Computed values

Compound	Symmetry	System	Functional	Remark	Result
O-precovered Mo(110) (6.2 O per nm²) with adsorbed HF	-	1.12 nm² cell	rev-vdW-DF2	-	shortest F–Mo bond length between adsorbate and surface 2.32 Å; intra-adsorbate F–H bond length 1.02 Å
GaAs	-	point defect H_As, charge -2, H relaxed off the site, like an interstitial beside a vacancy, no free-carrier scattering, 1e20 defects/cm³, 300 K, relaxation-time approximation	r²SCAN + T-matrix and Boltzmann transport	this method missed its lab check on dopants that give free carriers; the defect's scattering is probably a little low; may not be converged in the phonon mesh; rough, as an atom is too loosely held to be harmonic	frequency below which phonons contribute 50% of κL 2.2 THz; phonon MFP Λ at κ_cum/κL = 50% 21 nm
beta-Ga2O3	C2/m	Ge on Ga's site next to interstitial H, in its lowest form at each charge	DD-r²SCAN	the pair may not be bound; not checked against measurements	trace of the relaxation volume tensor for q = +2, EF at the VBM 1.9 Å^3; relaxation volume of the defect with charge +2, electron chemical potential at the CBM 16.2 Å^3; gradient of formation energy against tensile biaxial strain, (001) plane, charge +2, p-type limit (EF at VBM) -33 meV/%; dE_f/dε (uniaxial stress ∥ [100], tensile ε > 0, q = +2, EF = E_VBM) -19 meV/%
gaseous InCl2(NH2)⁻	-	doublet, anion of: amidodichloroindium	ωB97X-D3(BJ)	-	zero-point energy 0.710 eV; ω_min (harmonic) 76 cm-1; maximum harmonic vibrational wavenumber 3590 cm-1
adsorbed CH3Cl on Ni(111)	-	-	optB88-vdW//rev-vdW-DF2	the same calculation in rev-vdW-DF2 missed its lab check	Ead (negative = bound) -0.53 eV; formation energy E_f with respect to gaseous CH4, HCl and H2 0.30 eV
a-SiO2 (4.1 OH/nm²)	-	reaction O-H* + MoO2Cl2 → O-MoO2Cl* + HCl at a full inhibitor layer of bis(dimethylamino)dimethylsilane (bound by SiMe2(NMe2)2 + H* → SiC4H12N* + C2H7N; 2.1 per nm²), 1.45 nm² cell	optB88-vdW//r²SCAN+rVV10	not checked against measurements; one patch of a glass that a learned potential made; the slab has a lower form	apparent activation energy relative to the separated reactants -0.02 eV; activation energy from the adsorbed state 0.86 eV; reaction energy to the adsorbed products, relative to the separated reactants -0.27 eV; reaction energy from the separated reactants to the separated products 0.01 eV
Si(100)-(2×1) with one OH and one H on each dimer (OH all on the same side of the row) and adsorbed N2H4	-	coverage 0.85 per nm², intact	r²SCAN+rVV10	-	adsorbate net charge from Bader analysis 0.10 e; vacuum energy level shift on adsorption -0.58 eV
gaseous HfF(NMe2)3	-	name: tris(dimethylamido)fluorohafnium	B2GP-PLYP-D3(BJ)//ωB97X-D3(BJ)	not checked against measurements; the ion is at best metastable	AEA -0.62 eV; first VDE of the corresponding monoanion 0.62 eV
second transition state in the aqueous cleavage of the Si-C bond of Si(OSiH3)3-CH3 (a cluster model of a low-k organosilicate) by two HF	-	3 further explicit waters, etchant at 1 mol/L, its parts already together, associative path; at this point: Si-C breaks and 2 H transfers	B3LYP-D4/C-PCM	-	length of the Si–C bond to the leaving group 2.064 Å; magnitude of the imaginary vibrational frequency 1036 cm-1
a-InGaZnO4 (low density, 5.24 g/cc)	-	O atom (bonded to 1 Ga and 3 Zn at 1.88 to 2.14 Å), defect-free, quenched sample 8	HSE06 on r²SCAN geometries	such values missed their lab check; a learned potential made the glass	¹⁷O quadrupole coupling C_Q (eQV_zz/h) 2.16 MHz
a free-standing (011) film of 8 cation layers cut from monoclinic (P21/c) HfO2	-	at -1.5% biaxial strain, bare	HSE06 on r²SCAN+rVV10 geometries	not checked against measurements; the k-mesh can miss a band edge	energy from the valence band maximum to the vacuum level (average of both surfaces) 7.72 eV; electron affinity averaged over both surfaces 2.03 eV; theoretical energy gap (counting any surface states) 5.7 eV
β-Si3N4(0001) slab whose surface carries 6.0 F atoms and 6.0 NH species per nm²	-	etch step (*N)SiF3 + CHF3(g) → *N(CHF2) + SiF4(g) (CHF3 breaking the last Si-N back bond; once the site has reacted with 2 HF), 1.50 nm² cell	ωB97M-V//r²SCAN+rVV10 with a CCSD(T) cluster correction	not checked against measurements; a better way to the gas may need less	desorption energy of the product molecule 0.33 eV
yttrium- and fluorine-doped tetragonal ZrO2 (space group P42/nmc) with Y on 12.5% of the cation sites and F on 6.25% of the anion sites	-	stress-free, one quasi-random Zr28Y4O60F4 cell	r²SCAN+rVV10	not checked against measurements; the tetragonal cell is distorted, and is tetragonal only on average	K_VRH 175 GPa; arithmetic mean of the Voigt and Reuss shear moduli 65 GPa
gaseous SF3Cl	-	name: chlorotrifluorosulfur	binary-encounter-Bethe (BEB) theory on Hartree-Fock orbitals with an ωB97M-V threshold	not checked against measurements	total electron-impact ionization cross section at 200 eV 7.08 Å²; total electron-impact ionization cross section at 500 eV 4.54 Å²; total electron-impact ionization cross section at 1000 eV 2.85 Å²
slab model of the orthorhombic Pca21 ZrO2 (011) surface (free-standing, 8 cation layers)	-	polar axis c, in-plane lattice relaxed, with areas as cut, bare, faces named by its polarization as cut	r²SCAN+rVV10	not checked against measurements; the film left that phase as it relaxed, and what it became depends on the search	average Bader charge on the cations of cation plane 7, counting from the surface with positive polarization charge 2.64 e; average Bader charge on the cations of cation plane 8, counting from the surface with positive polarization charge 2.62 e
reaction Al(N(CH3)2)2* + TiCpCl3* → Al(N(CH3)2)2Cl* + TiCpCl2* on Al-terminated Al3Ti(110)	-	-	r²SCAN+rVV10//rev-vdW-DF2	this method puts whole depositions too far uphill; may include the slab's own magnetism	surface reaction energy ΔE, each adsorbate in its own cell -1.25 eV
amorphous In-Ga-Zn oxide (In:Ga:Zn = 1:3:2)	-	Zn atom (bonded to 4 O at 1.85 to 2.04 Å), defect-free, quenched sample 4	HSE06 on r²SCAN geometries	such values missed their lab check; a learned potential made the glass; the sign means little, as η is near 1	⁶⁷Zn quadrupole coupling C_Q (eQV_zz/h) -30.6 MHz
Al adatom on Al2Sc(111) (C15 structure, Al termination)	-	ideal cut, lowest-energy termination	DFT-PBEsol	not checked against measurements	300 °C effective formation energy referred to the bulk crystal at stoichiometry 0.77 eV
reaction TiCpCl2* → TiCl2* + (Cp)* on Si-terminated C54-TiSi2(111)	-	-	harmonic transition-state theory on optB88-vdW//rev-vdW-DF2	the same calculation in rev-vdW-DF2 missed its lab check on barriers; the surface itself rearranges; the saddle is mainly another motion than the bond's breaking	log10(k_rev/s⁻¹) at 300 °C, per site at unit coverages 7.8
gaseous BMe(NEt2)⁺	-	singlet, cation of: (diethylamido)(methyl)boron	ωB97X-D3(BJ)	-	net atomic charge of boron in the Hirshfeld scheme 0.39 e; net Hirshfeld charge on the Me ligand 0.16 e; Hirshfeld charge of the diethylamido group 0.45 e
pair of neutral Te and W atoms in vacuum	-	lowest electronic state found	scalar-relativistic r²SCAN	-	energy difference ΔE between the second-lowest and lowest electronic configurations found at a separation of 0.45 Å 0.85 eV; energy difference ΔE between the second-lowest and lowest electronic configurations found at a separation of 0.5 Å 0.42 eV; energy difference ΔE between the second-lowest and lowest electronic configurations found at a separation of 1.4 Å 0.31 eV; energy difference ΔE between the second-lowest and lowest electronic configurations found at a separation of 1.5 Å 0.08 eV; energy difference ΔE between the second-lowest and lowest electronic configurations found at a separation of 1.6 Å 0.68 eV; energy difference ΔE between the second-lowest and lowest electronic configurations found at a separation of 1.8 Å 0.48 eV
hexagonal La2O3	-	point defect H_i, net spin 1 μB at charge 0 and 0 μB at charge -1, in a metastable form at charge 0	hybrid DFT (HSE06)	one charge is never the lowest (negative U); such values missed their lab check	free-to-bound emission linewidth at 0 K (electron capture in charge state 0) 0.51 eV
gas-phase reaction BMe3 + NH3 → BMe2(NH2) + CH4	-	-	transition-state theory on CCSD(T)//PBE0-D3(BJ)	not checked against measurements; the barrier from the reactants' complex may be much higher	common logarithm of the pseudo-unimolecular rate constant in s⁻¹ at 200 °C with the co-reactant at 100 Pa -9.3; common logarithm of the pseudo-unimolecular rate constant in s⁻¹ at 300 °C with the co-reactant at 100 Pa -7.3; common logarithm of the pseudo-unimolecular rate constant in s⁻¹ at 400 °C with the co-reactant at 100 Pa -5.8
SiHF2* dissociation to SiHF* + F* on Si-terminated IrSi(011) (cell axes ordered b < a < c)	-	-	r²SCAN+rVV10//rev-vdW-DF2	the same calculation in rev-vdW-DF2 missed its lab check; the saddle has no imaginary mode on a rigid slab; the barrier may be far too high, as the path may not begin at the reactant's lowest pose	energy barrier for the surface reaction from the adsorbed initial state 0.39 eV